ScLaSr₃As₄ (P2₁/m, No. 11) by r2SCAN -> magnetic moment 0.00 μ_B/atom
zirconium(IV) fluoride (Cmme, No. 67) by r2SCAN+rVV10 -> shear modulus 45 GPa, tensile modulus 113 GPa
CoMn₃Sb₅ (Cmc2₁, No. 36) by r2SCAN+rVV10 -> calculated density 7.38 g/cc, energy above the convex hull of competing phases 84 meV/atom, atomization energy per atom 3.39 eV atom⁻¹, D(EF) 0.40 per eV per atom
MoZrBa₂O₆ (P4/mmm, No. 123) by r2SCAN+U -> atomic volume 14.2 Å3/atom
AlGaBN₃ (Cc, No. 9) by r2SCAN -> calculated density 4.03 g/cc, energy above the convex hull of competing phases 151 meV/atom, atomization energy per atom 5.57 eV atom⁻¹
Ir₂GaLaBa₃O₁₂ (R3m, No. 160) by HSE06 -> theoretical band-gap energy 1.74 eV
InGeTe₃ (R3̄, No. 148) by r2SCAN+rVV10 -> atomic volume 31.8 Å3/atom
phosphorus(V) oxide (I4̄, No. 82) by r2SCAN -> calculated density 2.50 g/cc, energy above the convex hull of competing phases 51 meV/atom, atomization energy per atom 5.04 eV atom⁻¹; vs expt.: P4O10 (H-form, R3c): density = 2.3 g/cm³; P4O10 (amorphous): cohesive energy = 1626.8 kcal/mol, or 5.0389 eV per atom (298 K, thermochemical)